Simulation summary

indium aluminum nitride InAl₇N₈ [Cm], As_N, ordered alloy, Wyckoff position 2a, coordinated by 4 Al at an average distance of 1.94 Å by DFT (r2SCAN) -> nearest-neighbor As-N distance (charge state +6) 1.85 Å, off-centre displacement of the As atom at charge +6 1.42 Å, nearest-neighbor As-Al distance (charge state +1) 2.30 Å, off-centre displacement of the As atom at charge +1 0.07 Å, nearest-neighbor As-Al distance (charge state 0) 2.27 Å, off-centre displacement of the As atom at charge 0 0.09 Å